Calculated properties

When Sn5O6 [P21/c] is calculated with PBE+D3(BJ), the min. Sn–1NN distance is 2.088 Å and the maximum first-shell Sn–neighbour separation r_max is 2.156 Å.